Relaxed structures from a DFT study of Zn on Al's site at the Al core of the 30° Shockley partial in AlP (F-43m)

They can include metastable forms and reference structures, such as a clean host or a free molecule. Learned potentials proposed many of the starting structures, and made any amorphous part.

The defect in the perfect supercell (Al287P288Zn, net moment 1 μB), relaxed in r2SCAN:
576
Lattice="20.1282 -18.9771 0 20.1282 18.9771 0 0 0 15.4947" pbc="T T T"
P 20.129 -16.604 0
Al 22.365 -15.815 0
P 15.656 -13.44 0.001
P 22.364 -13.443 0.001
Al 17.892 -12.65 0
Al 24.6 -12.653 0
P 11.182 -10.279 0
P 17.892 -10.278 0.001
P 24.599 -10.281 0.002
Al 13.419 -9.488 0
Al 20.129 -9.488 0.001
Al 26.836 -9.489 -0.001
P 13.419 -7.116 0
P 20.129 -7.116 0.001
P 26.832 -7.118 0.008
Al 8.945 -6.326 -0.001
Al 15.656 -6.325 0
Al 22.366 -6.326 0.002
P 8.946 -3.954 -0.001
P 15.656 -3.953 0
P 22.367 -3.954 0.002
P 29.082 -3.959 0.006
Al 4.472 -3.163 -0.001
Al 11.182 -3.163 -0.001
Al 17.893 -3.163 0
Al 24.606 -3.165 0.002
P 4.473 -0.792 -0.001
P 11.182 -0.791 -0.001
P 17.892 -0.79 -0.001
P 24.603 -0.792 0.002
P 31.311 -0.785 0.009
P 38.022 -0.787 0
Al 0.001 0.001 0
Al 6.709 -0.001 0
Al 13.418 0.001 -0.001
Al 20.129 0 0
Al 26.841 -0.003 0.002
Al 33.547 0.001 0
P 6.708 2.37 0
P 20.128 2.372 -0.002
P 26.839 2.37 0.002
P 33.548 2.375 0.002
Al 8.945 3.162 -0.001
Al 22.365 3.163 0
Al 29.075 3.161 0.002
Al 35.785 3.164 0
P 8.943 5.532 -0.001
P 29.074 5.535 0
Al 24.601 6.325 -0.001
Al 31.311 6.325 0
Al 26.837 9.488 -0.001
P 13.415 11.868 0.013
P 26.837 11.86 -0.001
Al 19.01 -15.814 1.937
P 19.01 -13.442 1.937
P 25.719 -13.443 1.937
Al 14.537 -12.651 1.937
Al 21.246 -12.652 1.937
P 14.537 -10.278 1.937
P 21.245 -10.28 1.938
P 27.955 -10.28 1.937
Al 10.064 -9.489 1.936
Al 16.774 -9.488 1.937
Al 23.483 -9.489 1.938
Al 30.192 -9.485 1.932
P 10.064 -7.117 1.936
P 16.774 -7.116 1.937
P 23.48 -7.117 1.941
P 30.19 -7.115 1.941
Al 12.301 -6.326 1.937
Al 19.011 -6.326 1.938
Al 25.718 -6.327 1.941
Al 32.43 -6.326 1.927
P 5.591 -3.954 1.936
P 12.301 -3.953 1.936
P 19.011 -3.953 1.938
P 25.722 -3.955 1.941
P 32.427 -3.951 1.943
Al 7.827 -3.163 1.936
Al 14.537 -3.162 1.937
Al 21.249 -3.163 1.938
Al 27.962 -3.168 1.936
Al 34.663 -3.163 1.934
P 1.119 -0.79 1.937
P 7.827 -0.792 1.936
P 14.537 -0.79 1.936
P 21.248 -0.791 1.937
P 27.957 -0.793 1.941
P 34.666 -0.789 1.938
Al 3.355 0 1.936
Al 10.064 -0.001 1.936
Al 16.774 0.001 1.936
Al 23.485 -0.001 1.938
Al 30.193 0.002 1.942
Al 36.902 0.001 1.936
P 3.355 2.372 1.937
P 10.063 2.371 1.936
P 16.773 2.373 1.934
P 23.484 2.371 1.937
P 30.192 2.375 1.941
P 36.902 2.373 1.937
Al 5.591 3.163 1.936
Al 12.299 3.164 1.935
Al 19.01 3.164 1.935
Al 25.721 3.161 1.938
Al 32.429 3.163 1.938
P 12.297 5.536 1.934
P 19.009 5.536 1.932
P 25.719 5.534 1.937
P 32.429 5.536 1.938
Al 7.827 6.326 1.935
Al 14.532 6.329 1.928
Al 21.245 6.326 1.934
Al 27.956 6.325 1.937
P 14.531 8.702 1.928
P 21.245 8.698 1.932
P 27.956 8.697 1.936
Al 16.767 9.494 1.926
Al 23.481 9.488 1.934
P 16.771 11.865 1.931
P 23.482 11.861 1.934
Al 19.007 12.655 1.93
Al 25.718 12.651 1.935
P 19.01 15.026 1.935
Al 21.246 15.816 1.935
P 20.128 -16.604 3.874
Al 22.365 -15.814 3.874
P 15.655 -13.441 3.874
P 22.364 -13.442 3.874
Al 17.892 -12.651 3.874
Al 24.601 -12.652 3.874
P 11.182 -10.279 3.874
P 17.891 -10.279 3.874
P 24.601 -10.28 3.875
Al 13.419 -9.488 3.874
Al 20.128 -9.489 3.875
Al 26.838 -9.489 3.874
P 13.419 -7.116 3.874
P 20.128 -7.116 3.876
P 26.837 -7.117 3.878
Al 8.945 -6.326 3.873
Al 15.656 -6.325 3.874
Al 22.365 -6.326 3.877
Al 29.075 -6.327 3.875
P 8.946 -3.954 3.873
P 15.656 -3.953 3.874
P 22.367 -3.954 3.877
P 29.075 -3.954 3.88
P 35.783 -3.951 3.873
Al 4.472 -3.163 3.872
Al 11.182 -3.163 3.873
Al 17.893 -3.163 3.874
Al 24.605 -3.164 3.877
Al 31.312 -3.163 3.877
P 4.473 -0.791 3.873
P 11.182 -0.791 3.873
P 17.892 -0.79 3.873
P 24.602 -0.792 3.877
P 31.311 -0.79 3.879
P 38.02 -0.789 3.873
Al 0 0 3.873
Al 6.709 0 3.873
Al 13.418 0 3.873
Al 20.13 0 3.874
Al 26.84 -0.003 3.877
Al 33.548 0 3.875
P 6.709 2.371 3.873
P 13.418 2.373 3.872
P 20.128 2.372 3.872
P 26.838 2.37 3.876
P 33.547 2.373 3.875
Al 8.945 3.163 3.873
Al 15.654 3.164 3.869
Al 22.365 3.162 3.873
Al 29.074 3.163 3.877
Al 35.784 3.163 3.874
P 8.945 5.535 3.873
P 15.653 5.537 3.867
P 22.364 5.535 3.871
P 29.074 5.535 3.875
Al 11.181 6.327 3.871
Al 17.889 6.328 3.868
Al 24.601 6.325 3.873
Al 31.311 6.326 3.874
P 11.18 8.698 3.872
P 17.889 8.7 3.866
P 24.601 8.697 3.871
Al 13.415 9.492 3.866
Al 20.126 9.49 3.868
Al 26.837 9.488 3.873
P 13.417 11.863 3.878
P 20.126 11.862 3.869
P 26.837 11.86 3.872
Al 15.652 12.654 3.867
Al 22.363 12.652 3.87
P 22.364 15.024 3.872
Al 17.891 15.815 3.872
Al 19.01 -15.814 5.811
P 19.01 -13.442 5.811
P 25.719 -13.443 5.81
Al 14.537 -12.651 5.811
Al 21.247 -12.651 5.811
P 14.537 -10.279 5.811
P 21.246 -10.279 5.811
P 27.955 -10.28 5.811
Al 10.063 -9.489 5.81
Al 16.774 -9.488 5.811
Al 23.484 -9.489 5.812
P 10.064 -7.117 5.81
P 16.773 -7.116 5.811
P 23.484 -7.117 5.814
P 30.191 -7.117 5.815
Al 12.3 -6.326 5.81
Al 19.011 -6.325 5.812
Al 25.722 -6.327 5.815
Al 32.427 -6.325 5.811
P 5.591 -3.954 5.809
P 12.301 -3.954 5.81
P 19.011 -3.953 5.812
P 25.722 -3.955 5.816
P 32.429 -3.952 5.816
Al 7.827 -3.163 5.81
Al 14.537 -3.163 5.81
Al 21.249 -3.163 5.813
Al 27.96 -3.166 5.817
Al 34.666 -3.163 5.812
P 1.118 -0.79 5.81
P 7.828 -0.791 5.81
P 14.537 -0.79 5.81
P 21.247 -0.791 5.812
P 27.958 -0.793 5.816
P 34.666 -0.79 5.812
Al 3.354 0 5.81
Al 10.064 0 5.81
Al 16.774 0 5.809
Al 23.485 -0.001 5.813
Al 30.195 -0.002 5.816
Al 36.902 0 5.811
P 3.355 2.372 5.81
P 10.063 2.372 5.81
P 16.773 2.372 5.807
P 23.483 2.371 5.811
P 30.193 2.371 5.814
P 36.902 2.373 5.811
Al 5.591 3.163 5.81
Al 12.299 3.163 5.809
Al 19.01 3.164 5.808
Al 25.72 3.161 5.813
Al 32.43 3.162 5.812
P 12.299 5.535 5.808
P 19.009 5.536 5.806
P 25.719 5.534 5.811
P 32.429 5.535 5.811
Al 7.827 6.326 5.81
Al 14.535 6.326 5.805
Al 21.245 6.326 5.807
Al 27.955 6.325 5.811
P 14.536 8.697 5.804
P 21.245 8.698 5.806
P 27.955 8.697 5.81
Al 10.064 9.489 5.811
Al 16.771 9.491 5.803
Al 23.482 9.489 5.808
P 16.774 11.862 5.805
P 23.483 11.861 5.807
Al 19.009 12.653 5.806
Al 25.719 12.651 5.808
P 19.01 15.025 5.809
Al 21.246 15.815 5.809
P 20.128 -16.605 7.747
Al 22.365 -15.814 7.747
P 15.655 -13.441 7.747
P 22.364 -13.442 7.747
Al 17.892 -12.651 7.747
Al 24.601 -12.652 7.748
P 11.182 -10.279 7.747
P 17.892 -10.279 7.748
P 24.601 -10.28 7.748
Al 13.419 -9.488 7.747
Al 20.129 -9.489 7.748
Al 26.839 -9.49 7.749
P 13.418 -7.116 7.747
P 20.129 -7.116 7.749
Al 8.945 -6.326 7.747
Al 15.655 -6.325 7.748
Al 22.367 -6.326 7.75
P 8.945 -3.954 7.747
P 15.656 -3.953 7.747
P 35.784 -3.953 7.748
Al 4.473 -3.163 7.746
Al 11.182 -3.163 7.747
Al 17.893 -3.162 7.748
P 4.473 -0.791 7.747
P 11.182 -0.791 7.747
P 17.892 -0.79 7.747
P 38.02 -0.79 7.747
Al 0 0 7.747
Al 6.709 0 7.747
Al 13.418 0 7.747
Al 20.129 0.001 7.748
P 6.709 2.372 7.747
P 13.418 2.372 7.746
P 20.128 2.373 7.746
P 33.548 2.372 7.748
Al 8.945 3.163 7.747
Al 15.655 3.162 7.744
Al 22.364 3.163 7.747
Al 29.075 3.161 7.75
Al 35.784 3.163 7.748
P 8.945 5.534 7.747
P 15.655 5.532 7.741
P 22.363 5.535 7.745
P 29.074 5.534 7.749
Al 11.182 6.327 7.746
Al 17.89 6.327 7.742
Al 24.6 6.325 7.747
Al 31.31 6.325 7.748
P 11.182 8.697 7.747
P 17.891 8.698 7.741
P 24.6 8.697 7.745
Al 13.419 9.489 7.743
Al 20.126 9.49 7.742
Al 26.836 9.488 7.747
P 13.42 11.86 7.741
P 20.13 11.861 7.742
P 26.837 11.86 7.746
Al 15.655 12.651 7.744
Al 22.365 12.652 7.744
P 22.365 15.024 7.746
Al 17.891 15.814 7.747
P 26.84 -7.118 7.753
Al 29.08 -6.33 7.757
P 22.367 -3.954 7.75
P 29.078 -3.957 7.756
Al 24.605 -3.165 7.753
Al 31.316 -3.168 7.758
P 24.603 -0.792 7.751
P 31.313 -0.793 7.753
Al 26.84 -0.004 7.753
Al 33.549 -0.001 7.75
P 26.839 2.37 7.75
Al 19.01 -15.814 9.684
P 19.01 -13.442 9.684
P 25.719 -13.443 9.684
Al 14.537 -12.651 9.684
Al 21.247 -12.652 9.684
P 14.537 -10.278 9.684
P 21.246 -10.279 9.684
P 27.956 -10.281 9.686
Al 10.063 -9.489 9.684
Al 16.774 -9.488 9.684
Al 23.483 -9.489 9.685
P 10.063 -7.117 9.683
P 16.774 -7.116 9.684
P 23.484 -7.117 9.687
P 30.2 -7.118 9.694
Al 12.3 -6.326 9.684
Al 19.011 -6.325 9.685
Al 25.723 -6.328 9.689
Al 32.447 -6.34 9.696
P 5.591 -3.954 9.683
P 12.3 -3.954 9.684
P 19.011 -3.953 9.685
P 25.725 -3.956 9.691
P 32.433 -3.961 9.695
Al 7.827 -3.163 9.683
Al 14.537 -3.163 9.684
Al 21.248 -3.163 9.686
Al 27.965 -3.171 9.697
Al 34.666 -3.166 9.689
P 1.119 -0.79 9.683
P 7.828 -0.792 9.683
P 14.537 -0.79 9.684
P 21.247 -0.791 9.685
P 27.959 -0.796 9.691
P 34.667 -0.791 9.686
Al 3.355 0 9.683
Al 10.064 -0.001 9.683
Al 16.773 0.001 9.684
Al 23.485 -0.001 9.687
Al 30.196 -0.005 9.69
Al 36.902 0 9.685
P 3.355 2.372 9.684
P 10.063 2.371 9.683
P 16.773 2.373 9.682
P 23.483 2.372 9.685
P 30.194 2.37 9.687
P 36.902 2.373 9.684
Al 5.591 3.162 9.684
Al 12.299 3.164 9.683
Al 19.009 3.164 9.682
Al 25.72 3.161 9.686
Al 32.43 3.162 9.685
P 12.299 5.534 9.683
P 19.008 5.536 9.681
P 25.719 5.534 9.684
P 32.429 5.536 9.684
Al 7.827 6.326 9.685
Al 14.536 6.325 9.678
Al 21.244 6.327 9.682
Al 27.955 6.325 9.685
P 14.537 8.691 9.676
P 21.244 8.699 9.681
P 27.955 8.697 9.683
Al 10.066 9.488 9.688
Al 16.768 9.492 9.677
Al 23.481 9.489 9.682
P 16.78 11.863 9.677
P 23.482 11.861 9.682
Al 19.01 12.652 9.678
Al 25.718 12.651 9.683
P 19.01 15.025 9.683
Al 21.245 15.815 9.683
P 20.129 -16.604 11.621
Al 22.365 -15.815 11.621
P 15.656 -13.44 11.621
P 22.364 -13.443 11.621
Al 17.892 -12.651 11.621
Al 24.6 -12.653 11.621
P 11.182 -10.279 11.621
P 17.892 -10.278 11.621
P 24.599 -10.281 11.621
Al 13.419 -9.489 11.621
Al 20.129 -9.488 11.621
Al 26.837 -9.491 11.623
P 13.419 -7.116 11.621
P 20.129 -7.116 11.622
P 26.84 -7.12 11.625
Al 8.945 -6.326 11.62
Al 15.656 -6.325 11.621
Al 22.367 -6.326 11.623
Al 29.09 -6.343 11.646
P 8.946 -3.954 11.62
P 15.656 -3.953 11.621
P 22.367 -3.954 11.623
P 29.087 -3.964 11.633
P 35.783 -3.953 11.625
Al 4.472 -3.163 11.62
Al 11.182 -3.163 11.621
Al 17.893 -3.163 11.622
Al 24.605 -3.165 11.626
Al 31.33 -3.178 11.646
P 4.473 -0.791 11.62
P 11.182 -0.791 11.62
P 17.892 -0.79 11.621
P 24.603 -0.792 11.624
P 31.315 -0.795 11.627
P 38.022 -0.789 11.621
Al 0 0 11.62
Al 6.709 -0.001 11.62
Al 13.418 0.001 11.62
Al 20.129 0.001 11.621
Al 26.841 -0.003 11.627
Al 33.549 0 11.624
P 6.709 2.37 11.62
P 13.418 2.373 11.62
P 20.128 2.373 11.62
P 26.838 2.37 11.623
P 33.548 2.374 11.622
Al 8.945 3.162 11.62
Al 15.654 3.165 11.619
Al 22.365 3.163 11.621
Al 29.075 3.161 11.623
Al 35.785 3.164 11.621
P 8.945 5.533 11.62
P 15.653 5.536 11.618
P 22.363 5.535 11.619
P 29.074 5.534 11.621
Al 11.18 6.331 11.619
Al 17.888 6.33 11.617
Al 24.6 6.325 11.62
Al 31.311 6.325 11.621
P 11.181 8.699 11.624
P 17.888 8.701 11.617
P 24.6 8.698 11.619
Al 13.415 9.511 11.605
Al 20.123 9.491 11.617
Al 26.836 9.488 11.62
P 13.422 11.86 11.623
P 20.127 11.862 11.618
P 26.837 11.86 11.62
Al 15.633 12.646 11.607
Al 22.362 12.652 11.619
P 22.364 15.024 11.62
Al 17.887 15.814 11.62
Zn 32.416 -6.321 13.529
P 14.529 8.705 13.549
Al 19.013 -15.811 13.558
P 19.011 -13.439 13.558
P 25.714 -13.448 13.558
Al 14.538 -12.651 13.558
Al 21.247 -12.65 13.558
P 14.537 -10.278 13.558
P 21.246 -10.279 13.558
P 27.946 -10.292 13.559
Al 10.064 -9.489 13.557
Al 16.774 -9.488 13.558
Al 23.484 -9.489 13.559
Al 30.175 -9.475 13.553
P 10.064 -7.117 13.557
P 16.774 -7.116 13.558
P 23.484 -7.117 13.56
P 30.196 -7.129 13.575
Al 12.3 -6.326 13.558
Al 19.011 -6.326 13.559
Al 25.724 -6.329 13.562
P 5.591 -3.954 13.557
P 12.301 -3.954 13.557
P 19.011 -3.953 13.558
P 25.724 -3.956 13.562
P 32.445 -3.952 13.578
Al 7.827 -3.163 13.557
Al 14.537 -3.163 13.558
Al 21.249 -3.163 13.559
Al 27.966 -3.17 13.565
Al 34.65 -3.154 13.556
P 1.118 -0.791 13.557
P 7.827 -0.792 13.557
P 14.537 -0.79 13.557
P 21.248 -0.791 13.558
P 27.959 -0.795 13.562
P 34.675 -0.778 13.56
Al 3.354 -0.002 13.557
Al 10.064 0 13.557
Al 16.774 0.001 13.557
Al 23.485 -0.001 13.56
Al 30.197 -0.004 13.563
Al 36.906 0.007 13.558
P 3.353 2.37 13.558
P 10.063 2.372 13.557
P 16.773 2.373 13.556
P 23.483 2.372 13.558
P 30.194 2.371 13.56
P 36.905 2.379 13.558
Al 5.589 3.159 13.557
Al 12.299 3.165 13.556
Al 19.009 3.165 13.556
Al 25.72 3.161 13.559
Al 32.43 3.162 13.559
P 12.298 5.536 13.556
P 19.008 5.536 13.554
P 25.719 5.534 13.557
P 32.429 5.536 13.558
Al 7.822 6.319 13.557
Al 14.532 6.335 13.552
Al 21.244 6.327 13.556
Al 27.956 6.325 13.558
P 21.244 8.699 13.554
P 27.955 8.697 13.557
Al 16.763 9.496 13.551
Al 23.481 9.489 13.556
P 16.766 11.866 13.551
P 23.482 11.861 13.556
Al 19.001 12.653 13.553
Al 25.718 12.651 13.556
P 19.009 15.025 13.556
Al 21.244 15.814 13.556
Al 29.079 -6.338 15.48
P 35.783 -3.947 15.492
Al 31.323 -3.164 15.483
P 13.418 2.373 15.493
Al 15.654 3.165 15.491
P 15.653 5.538 15.489
P 22.364 5.535 15.493
Al 11.178 6.33 15.491
Al 17.889 6.329 15.49
P 11.175 8.699 15.49
P 17.888 8.701 15.488
P 24.6 8.697 15.493
Al 13.405 9.511 15.478
Al 20.124 9.491 15.49
P 20.126 11.862 15.489
Al 15.633 12.657 15.482
Al 22.362 12.652 15.491
P 22.364 15.024 15.493
Al 17.889 15.817 15.492
